First-principles data

PbSn3La4O4 [I4mm] | rev-vdW-DF2 (remark: doubtful: it includes the strain energy of another functional's geometry) | alloy formation enthalpy from the P4/nmm parent compounds LaSnO and LaPbO 2.163 meV/atom